Calculations on the Σ3 (112)[1-10] symmetric tilt grain boundary in CsCl-type RhAl with interstitial B (most favorable interstitial site, 1 solute per 0.87 nm² of boundary) with DFT (r2SCAN) (remark: not checked against measurements) yield a segregation energy, E_seg, with the solute at an interstitial site in bulk RhAl as reference (negative for attraction) of -2.35 eV.